(11-20) GaInAs2 surface (P3m1), thickness t = 8.3 Å by GGA-PBEsol => IP 5.14 eV
4H-SnS2 (P63mc), sheet, 1 layer by DFT-LDA => IP 6.92 eV [measured: SnS2 (P-3m1): ionisation energy 6.54 eV]
(0 1 0) TlRbTe surface (Pnma), thickness t = 7.7 Å by r2SCAN+D3(BJ) => IP 3.97 eV
(11-20) AlSc2YN4 surface (R3m), thickness t = 6.4 Å by DFT-LDA => IP 3.82 eV
(11-20) AlGa2As2Sb surface (P3m1), thickness t = 8.2 Å by r²SCAN => IP 5.14 eV
(0 1 0) BaSeS surface (Cc), thickness t = 7.4 Å by PBE0@PBE => IP 4.81 eV
(0 1 0) GaB2N2As surface (Cm), thickness t = 9.1 Å by PBE+D3(BJ) (remark: doubtful: the cells may differ in a second way, such as a distortion that only some of them made, so their differences needn't come from the stated change) => IP 5.03 eV
(1 0 0) Bi2MgO6 surface (P42/mnm), thickness t = 9.7 Å by LAK => IP 8.22 eV
AsI3 (arsenic triiodide) (P-31m), 2D form, 1 layer thick by DFT-LDA => IP 6.37 eV
(10-10) wurtzite indium arsenide surface, thickness t = 14.9 Å by GGA-PBEsol => IP 4.86 eV [measured: InAs (F-43m): ionisation energy 5.3 eV (photoemission threshold)]
(0 1 0) SnGe4Si surface (Imm2), film thickness: 6.2 Å, termination: H by AM05 => IP 4.38 eV
(1 1 0) rutile germania surface (P42/mnm), thickness t = 9.4 Å by GGA-PBE => IP 7.60 eV
(11-20) AlGaInP3 surface (P3m1), thickness t = 4.0 Å by GGA-PBE => IP 5.71 eV
(11-20) AlZnScO4 surface (R3m), thickness t = 4.8 Å by GGA-PBEsol => IP 5.78 eV
PbSnO3 (lead metastannate) (Cmcm), (1 1 0) facet, thickness t = 12.4 Å by GGA-PBEsol => IP 5.59 eV
CaF2 (Fm-3m), (111) surface, 6.3 Å film by GGA-PBEsol => IP 8.06 eV [measured: CaF2 (Fm-3m): ionisation energy 11.96 eV (printed as work function, Fermi energy plus half the gap)]
(11-20) Zn3BeS3Se surface (P3m1), thickness t = 5.6 Å by PBE+D3(BJ) => IP 6.07 eV
SnGeS2 (Pmc21), 2D form, 4 layers thick by PBE0@PBE (remark: doubtful) => IP 5.48 eV
MgCdTe2 (R3m), (11-20) surface, 4.6 Å film by HSE06@PBE => IP 6.14 eV
InS (C2/m), sheet, 2 layers by PBEsol+D3 => IP 5.78 eV
(1 1 1) cubic magnesium germanide surface, thickness t = 14.7 Å by r²SCAN => IP 3.32 eV
rhombohedral Sb (R-3m), (11-20) surface, 6.5 Å film by GGA-PBEsol => IP 4.57 eV
(11-20) GeSi2C2Sn surface (P3m1), thickness t = 5.3 Å by GGA-PBEsol => IP 4.57 eV
(11-20) In2NP surface (P3m1), thickness t = 5.7 Å by GGA-PBEsol => IP 5.22 eV